With ωB97X-D3(BJ), we obtain for the exchange reaction BH2Br(g) + SiH4(g) → BH3(g) + SiH3Br(g) a length of the new boron–hydrogen bond in the first reaction product of 1.20 Å, a Mayer bond order of the new B-H bond in the first product of 0.98, a Hirshfeld charge q(B) in the first product of 0.18 e, a distance between the newly bonded Si and Br atoms in the second product of 2.21 Å, a BO_Mayer(Si–Br) of the new bond in product 2 of 1.13 and a q(Si) (Hirshfeld, second product) of 0.31 e.